| Crystal | Space group | Theory | Remark | Result |
|---|---|---|---|---|
| As4 In6 P1 Sb1 | P3m1 | DFT-PBEsol | without LO-TO splitting | highest-frequency Γ mode without LO–TO splitting 298 cm⁻¹ |
| C4 Hf1 Si2 V1 | P3m1 | DFT-HSE06 | - | mean density of states in a window of roughly ±0.2 eV centred on E_F 0.159 states/eV per atom |